Simulation summary

Calculations on the (001) surface of orthorhombic CaLaZn<sub>3</sub> in Cmcm, No. 63 (terminated by CaLaZn<sub>3</sub> over CaLaZn<sub>3</sub>) with DFT-r2SCAN yield an E<sub>surf</sub> of 1.0 J/m².